compound & symmetry & functional & electron effective mass m* [m0] \\
\hline
Pb3GeSe4 & P4/mmm & LAK & 0.22 \\